Simulation summary

r2SCAN with semicore states gives an O atom (bonded to 1 In, 1 Ga and 1 Zn at 1.82 to 2.08 Å) in low-density a-InGaZnO₄ model with ρ = 5.24 g·cm⁻³ (pristine, quenched model 7) (remark: such values missed their lab check; a learned potential made the glass) a ¹⁷O quadrupole coupling C_Q (eQV_zz/h) of 4.31 MHz.